Calculated properties

Q: What does ωB97M-V/SMD//B3LYP-D4 with 12 explicit outer waters give for [Ba(C₃H₃O₄)(H₂O)₈]⁺(aq) (capped square antiprismatic, singlet, ligand bound by 1 carboxyl O, protonated at carboxyl O; ligand, in any protonation state: malonate)?
A: The sum of IAO charges on the outer-shell water molecules is 0.30 e.

Task: estimate the ωB97M-V/SMD//B3LYP-D4 with 12 explicit outer waters result for the aqueous [Ge(C₆H₄NO₂)(OH)₃(H₂O)] complex (octahedral, singlet, ligand bound by 1 carboxyl O and 1 ring N; ligand, in any protonation state: picolinate).
Answer: sum of IAO charges on the outer-shell water molecules -0.08 e

Q: What does ωB97M-V/SMD//B3LYP-D4 with 12 explicit outer waters give for the aqueous [Ga(C₂H₃O₂)₃(H₂O)₃] complex (octahedral, singlet, ligand bound by 3 carboxyl O; ligand, in any protonation state: acetate)?
A: The sum of IAO charges on the outer-shell water molecules is 0.07 e.

Q: What does ωB97M-V/SMD//B3LYP-D4 with 12 explicit outer waters give for aqueous [Zr(C6H4NO2)(OH)(H2O)5]²⁺ (dodecahedral, singlet, ligand bound by 1 carboxyl O and 1 ring N; ligand, in any protonation state: picolinate)?
A: The sum of IAO charges on the outer-shell water molecules is 0.49 e.

Task: estimate the ωB97M-V/SMD//B3LYP-D4 with 12 explicit outer waters result for the aqueous [Au(HSO₄)(H₂O)] complex (linear, singlet, ligand bound by 1 sulfuryl O, protonated at sulfuryl O; ligand, in any protonation state: sulfate) (remark: a species often fell apart among outer waters).
Answer: sum of IAO charges on the outer-shell water molecules 0.24 e

Task: estimate the ωB97M-V/SMD//B3LYP-D4 with 12 explicit outer waters result for [Ti(NH₃)(H₂O)₆]4+ (solvent: water) (capped-trigonal-prismatic coordination, singlet spin state).
Answer: sum of IAO charges on the outer-shell water molecules 1.25 e

Q: What does ωB97M-V/SMD//B3LYP-D4 with 12 explicit outer waters give for the aqueous [NbO(C₂H₃O₂)(C₂H₄O₂)(OH)₂(H₂O)] complex (octahedral, singlet, ligand bound by 2 carboxyl O, protonated at carboxyl O; ligand, in any protonation state: acetate)?
A: The sum of IAO charges on the outer-shell water molecules is 0.05 e.

Q: What does ωB97M-V/SMD//B3LYP-D4 with 12 explicit outer waters give for [Zr(C₄H₄O₆)(OH)(H₂O)₄]⁺(aq) (pentagonal bipyramidal, singlet, ligand bound by 1 alcohol O and 1 carboxyl O, protonated at alcohol O and carboxyl O; ligand, in any protonation state: L-tartrate)?
A: The sum of IAO charges on the outer-shell water molecules is 0.39 e.

Q: What does ωB97M-V/SMD//B3LYP-D4 with 12 explicit outer waters give for [FeI(H₂O)₅]⁺(aq) (high-spin octahedral, S = 2)?
A: The sum of IAO charges on the outer-shell water molecules is 0.36 e.